{"compound": "non-crystalline InGaZnO4 formed by cooling at 270 kelvin per picosecond", "system": "Zn atom (bonded to 5 O; 3.64 Å from the defect) at interstitial H (charge -1; as H on metal; nearest metals Zn at 1.7 Å, In at 1.8 Å, Ga at 2.5 Å, Zn at 3.3 Å and Zn at 3.3 Å)", "method": "HSE06 on r²SCAN geometries", "remark": "such values missed their lab check; a learned potential made the glass; usually not the lowest form at this charge; the sign means little, as η is near 1", "⁶⁷Zn quadrupolar coupling constant C_Q [MHz]": 6.5}
{"compound": "amorphous GaZnO_x (Ga/Zn = 1/5)", "system": "Zn atom (with a share of the trapped electrons; neighbours O at 1.89, 2.00 and 2.20 Å; nearest metal Ga at 2.35 Å; 4.73 Å from the defect) at interstitial H (charge -1; as a hydroxyl; nearest metals Zn at 2.4 Å, Zn at 2.4 Å, Zn at 2.4 Å, Ga at 2.9 Å and Zn at 2.9 Å)", "method": "HSE06 on r²SCAN geometries", "remark": "such values missed their lab check; a learned potential made the glass; metals trap two of the electrons, and in HSE06 such forms are almost never as stable as charge +1", "⁶⁷Zn quadrupolar coupling constant C_Q [MHz]": -29.2, "EFG tensor asymmetry": 0.68}
{"compound": "amorphous 3:1:2 indium-gallium-zinc oxide", "system": "Zn atom (bonded to 4 O; 3.67 Å from the defect) at interstitial H (charge -1; as H on metal; nearest metals In at 1.8 Å, In at 2.0 Å, In at 2.8 Å, In at 3.0 Å and In at 3.4 Å)", "method": "LAK on r²SCAN geometries", "remark": "such values missed their lab check; a learned potential made the glass; usually not the lowest form at this charge; includes a lasting rearrangement of the glass; the sign means little, as η is near 1", "⁶⁷Zn quadrupolar coupling constant C_Q [MHz]": 11.2}
{"compound": "amorphous 1:1:2 indium-gallium-zinc oxide", "system": "Zn atom (bonded to 4 O; to 5 O without the defect; 3.49 Å from the defect) at interstitial H (charge +1; as a hydroxyl; nearest metals Zn at 2.2 Å, Zn at 2.5 Å, Zn at 2.5 Å, In at 2.7 Å and Zn at 3.1 Å)", "method": "LAK on r²SCAN geometries", "remark": "such values missed their lab check; a learned potential made the glass", "⁶⁷Zn quadrupolar coupling constant C_Q [MHz]": -24.5}
{"compound": "amorphous 3:2:1 indium-gallium-zinc oxide", "system": "Zn atom (bonded to 5 O at 1.97 to 2.47 Å), pristine, quenched model 2", "method": "LAK on r²SCAN geometries", "remark": "such values missed their lab check; a learned potential made the glass", "⁶⁷Zn quadrupolar coupling constant C_Q [MHz]": 14.3}
{"compound": "amorphous 1:3:6 indium-gallium-zinc oxide", "system": "Zn atom (bonded to 4 O at 1.91 to 1.98 Å), pristine, quenched model 1", "method": "LAK on r²SCAN geometries", "remark": "such values missed their lab check; a learned potential made the glass", "⁶⁷Zn quadrupolar coupling constant C_Q [MHz]": -14.8}
{"compound": "amorphous 2:2:1 indium-gallium-zinc oxide", "system": "Zn atom (bonded to 4 O; 3.17 Å from the defect) at interstitial H (charge +1; as a hydroxyl; nearest metals Ga at 2.3 Å, Ga at 2.5 Å, Zn at 2.6 Å, In at 2.7 Å and Zn at 3.2 Å)", "method": "LAK on r²SCAN geometries", "remark": "such values missed their lab check; a learned potential made the glass", "⁶⁷Zn quadrupolar coupling constant C_Q [MHz]": 15.5}
{"compound": "amorphous 2:1:2 indium-gallium-zinc oxide", "system": "Zn atom (bonded to 4 O; 3.63 Å from the defect) at an O vacancy (charge +2; the missing O was bonded to 2 In and 1 Zn; nearest metals In at 2.3 Å, In at 2.4 Å, Zn at 2.8 Å, In at 2.8 Å and In at 3.1 Å)", "method": "HSE06 on r²SCAN geometries", "remark": "such values missed their lab check; a learned potential made the glass; the sign means little, as η is near 1", "⁶⁷Zn quadrupolar coupling constant C_Q [MHz]": 25.8}
{"compound": "amorphous 1:4:1 indium-gallium-zinc oxide", "system": "Zn atom (bonded to 4 O; 2.50 Å from the defect) at interstitial H (charge +1; as a hydroxyl; nearest metals Ga at 2.5 Å, Zn at 2.5 Å, In at 3.0 Å, Ga at 3.4 Å and In at 3.4 Å)", "method": "HSE06 on r²SCAN geometries", "remark": "such values missed their lab check; a learned potential made the glass", "⁶⁷Zn quadrupolar coupling constant C_Q [MHz]": 23.0}
{"compound": "amorphous In-Ga-Zn oxide (In:Ga:Zn = 5:1:3)", "system": "Zn atom (bonded to 4 O at 1.93 to 2.04 Å) (the higher in coupling of 2 such), defect-free, quenched sample 3", "method": "HSE06 on r²SCAN geometries", "remark": "such values missed their lab check; a learned potential made the glass", "⁶⁷Zn quadrupolar coupling constant C_Q [MHz]": 20.7}
{"compound": "amorphous 1:1:4 indium-gallium-zinc oxide", "system": "Zn atom (bonded to 5 O; 2.88 Å from the defect) at interstitial H (charge +1; as a hydroxyl; nearest metals Zn at 2.5 Å, In at 2.6 Å, Ga at 2.7 Å, In at 2.8 Å and Zn at 2.9 Å)", "method": "HSE06 on r²SCAN geometries", "remark": "such values missed their lab check; a learned potential made the glass", "⁶⁷Zn quadrupolar coupling constant C_Q [MHz]": 12.2}
{"compound": "amorphous 3:1:1 indium-gallium-zinc oxide", "system": "Zn atom (neighbours O at 1.96, 1.99, 2.01 and 2.38 Å; H at 1.66 Å; nearest metal Ga at 2.94 Å; 1.66 Å from the defect) at an O vacancy holding one H (charge -1; as H on metal; the missing O was bonded to 2 In and 2 Zn; nearest metals Zn at 2.0 Å, In at 2.3 Å, In at 2.4 Å, Ga at 2.5 Å and Zn at 2.6 Å)", "method": "r2SCAN meta-GGA", "remark": "such values missed their lab check; a learned potential made the glass; it may ionize in a larger cell; metals trap two of the electrons, and in HSE06 such forms are almost never as stable as charge +1", "⁶⁷Zn quadrupolar coupling constant C_Q [MHz]": 20.2, "EFG tensor asymmetry": 0.22}
{"compound": "amorphous 2:1:3 indium-gallium-zinc oxide", "system": "Zn atom (bonded to 4 O; 3.58 Å from the defect) at an O vacancy holding one H (charge -1; as H on metal; the missing O was bonded to 1 In and 2 Zn; nearest metals Zn at 1.9 Å, Zn at 2.2 Å, In at 2.4 Å, In at 2.8 Å and Zn at 3.1 Å)", "method": "HSE06 on r²SCAN geometries", "remark": "such values missed their lab check; a learned potential made the glass; it may ionize in a larger cell; metals trap two of the electrons, and in HSE06 such forms are almost never as stable as charge +1", "⁶⁷Zn quadrupolar coupling constant C_Q [MHz]": -25.7}
{"compound": "amorphous 2:1:1 indium-gallium-zinc oxide", "system": "Zn atom (neighbours O at 1.91, 2.02, 2.02 and 2.08 Å; nearest metal In at 3.10 Å; 2.41 Å from the defect) at interstitial H (charge +1; as a hydroxyl; nearest metals Zn at 2.4 Å, In at 2.6 Å, Zn at 2.6 Å, Ga at 2.7 Å and In at 2.8 Å)", "method": "LAK on r²SCAN geometries", "remark": "such values missed their lab check; a learned potential made the glass; includes a lasting rearrangement of the glass", "⁶⁷Zn quadrupolar coupling constant C_Q [MHz]": 22.1, "EFG tensor asymmetry": 0.54}
{"compound": "amorphous 2:3:1 indium-gallium-zinc oxide", "system": "Zn atom (bonded to 5 O; 2.59 Å from the defect) at interstitial H (charge +1; as a hydroxyl; nearest metals Ga at 2.6 Å, Zn at 2.6 Å, Ga at 2.6 Å, Ga at 2.9 Å and Ga at 3.3 Å)", "method": "HSE06 on r²SCAN geometries", "remark": "such values missed their lab check; a learned potential made the glass", "⁶⁷Zn quadrupolar coupling constant C_Q [MHz]": 8.6}
{"compound": "amorphous InZnO_x (In/Zn = 1/5)", "system": "Zn atom (bonded to 5 O; 2.67 Å from the defect) at interstitial H (charge +1; as a hydroxyl; nearest metals Zn at 2.4 Å, Zn at 2.5 Å, Zn at 2.6 Å, Zn at 2.6 Å and Zn at 2.7 Å)", "method": "LAK on r²SCAN geometries", "remark": "such values missed their lab check; a learned potential made the glass; includes a lasting rearrangement of the glass", "⁶⁷Zn quadrupolar coupling constant C_Q [MHz]": 13.7}
{"compound": "amorphous InZnO_x (In/Zn = 1/1)", "system": "Zn atom (bonded to 4 O at 1.89 to 2.04 Å) (the higher in coupling of 2 such), pristine, quenched model 1", "method": "LAK on r²SCAN geometries", "remark": "such values missed their lab check; a learned potential made the glass", "⁶⁷Zn quadrupolar coupling constant C_Q [MHz]": -23.0}
{"compound": "amorphous In-Ga-Zn oxide (In:Ga:Zn = 1:3:2)", "system": "Zn atom (bonded to 4 O; 2.85 Å from the defect) at an O vacancy holding one H (charge +1; as H on metal; the missing O was bonded to 2 Ga and 1 Zn; nearest metals Ga at 2.0 Å, Ga at 2.0 Å, Zn at 2.9 Å, Ga at 3.2 Å and Ga at 3.3 Å)", "method": "r2SCAN meta-GGA", "remark": "such values missed their lab check; a learned potential made the glass", "⁶⁷Zn quadrupolar coupling constant C_Q [MHz]": 36.7, "EFG tensor asymmetry": 0.46}
{"compound": "amorphous 5:1:6 indium-gallium-zinc oxide", "system": "Zn atom (bonded to 4 O at 1.91 to 2.10 Å) (the higher in coupling of 2 such), pristine, quenched model 3", "method": "r2SCAN meta-GGA", "remark": "such values missed their lab check; a learned potential made the glass", "⁶⁷Zn quadrupolar coupling constant C_Q [MHz]": 26.0, "EFG tensor asymmetry": 0.49}
{"compound": "amorphous Ga-Zn oxide (Ga:Zn = 1:1)", "system": "Zn atom (bonded to 4 O; 2.67 Å from the defect) at interstitial H (charge -1; as a hydroxyl; nearest metals Ga at 2.2 Å, Ga at 2.4 Å, Zn at 2.4 Å, Zn at 2.6 Å and Zn at 2.7 Å)", "method": "HSE06 on r²SCAN geometries", "remark": "such values missed their lab check; a learned potential made the glass; metals trap two of the electrons, and in HSE06 such forms are almost never as stable as charge +1; includes a lasting rearrangement of the glass", "⁶⁷Zn quadrupolar coupling constant C_Q [MHz]": 19.4}
{"compound": "amorphous GaZnO_x (Ga/Zn = 5/1)", "system": "Zn atom (bonded to 4 O; 3.52 Å from the defect) at an O vacancy (charge 0; the missing O was bonded to 3 Ga; nearest metals Ga at 1.4 Å, Ga at 1.5 Å, Ga at 2.1 Å, Ga at 3.2 Å and Ga at 3.3 Å)", "method": "r2SCAN meta-GGA", "remark": "such values missed their lab check; a learned potential made the glass; the sign means little, as η is near 1", "⁶⁷Zn quadrupolar coupling constant C_Q [MHz]": 20.6, "EFG tensor asymmetry": 0.93}
{"compound": "amorphous InZnO_x (In/Zn = 1/3)", "system": "Zn atom (bonded to 4 O; 3.47 Å from the defect) at an O vacancy (charge +2; the missing O was bonded to 2 In and 2 Zn; nearest metals In at 1.6 Å, Zn at 2.8 Å, In at 2.8 Å, Zn at 3.2 Å and Zn at 3.2 Å)", "method": "HSE06 on r²SCAN geometries", "remark": "such values missed their lab check; a learned potential made the glass; includes a lasting rearrangement of the glass", "⁶⁷Zn quadrupolar coupling constant C_Q [MHz]": 9.2}
{"compound": "amorphous 10:1:1 indium-gallium-zinc oxide", "system": "Zn atom (bonded to 4 O; 3.51 Å from the defect) at an O vacancy holding one H (charge -1; as H on metal; the missing O was bonded to 4 In; nearest metals In at 2.2 Å, In at 2.4 Å, In at 2.5 Å, In at 2.6 Å and In at 2.6 Å)", "method": "LAK on r²SCAN geometries", "remark": "such values missed their lab check; a learned potential made the glass; it may ionize in a larger cell; metals trap two of the electrons, and in HSE06 such forms are almost never as stable as charge +1", "⁶⁷Zn quadrupolar coupling constant C_Q [MHz]": -15.7}